We ran PBE on Mg4Zn3O7 in No. 44 ((010) in-plane biaxial strain of +2%) and found that its strain energy Es is 5.500 meV per atom and its avg. in-plane stress (+ = tension) is 4.442 GPa.
When Ba2ZrTiO6 in No. 225 (pressurized to 20 GPa) is calculated with PBE, the average volume per atom is 12.6 Å³ per atom.
We ran PBE on YSc6InN8 in No. 25 ((001) in-plane biaxial strain of -0.75%) and found that its strain energy Es is 1.953 meV per atom and its avg. in-plane stress (+ = tension) is -3.236 GPa.
We ran rigid-ion Morse (force field) on MgZnO2 in No. 141 (+1% strain along [100], no Poisson relaxation) and found that its strain energy Es is 0.843 meV per atom and its uniaxial stress (+ tensile, − compressive) is 2.835 GPa.
When Al2AsSb in No. 216 is calculated with LDA (remark: doubtful: it includes the strain energy of another functional's geometry), the E_form is -0.27 eV atom⁻¹.
When VSi5C6 in P-4m2 (+2.25% uniaxial strain along [001], other dimensions held) is calculated with PET-OMAD-S (machine-learned potential), the strain energy Es is 5.870 meV per atom and the uniaxial stress (+ tensile, − compressive) is 7.824 GPa.
We ran PET-MAD-S 1.6+D3(BJ) (machine-learned potential) on ScAlN2 in No. 156 (pressurized to 15 GPa) and found that its average volume per atom is 10.8 Å³ per atom.
We ran r2SCAN on NiClI in R3m and found that its largest on-site spin moment is 1.490 μ_B.